| compound | symmetry | system | functional | remark | isotropic ⁹⁵Mo hyperfine coupling a [MHz] | anisotropic ⁹⁵Mo hyperfine constant b (A∥ = a + 2b) [MHz] |
|---|---|---|---|---|---|---|
| bixbyite indium oxide | Ia-3 | pair made of an aluminum-on-indium substitution and a molybdenum-on-indium substitution, charge +1, spin 1, on the In site with 6 O at a mean 2.18 Å and the In site with 6 O at a mean 2.19 Å, about C1 symmetry, nucleus: Mo with 6 O at 2.01 to 2.17 Å, part of the defect and with the most spin | DFT-HSE06 | transition-metal guests' couplings missed their lab check; the orbital term is left out, and may be large | 83.9 | -10.4 |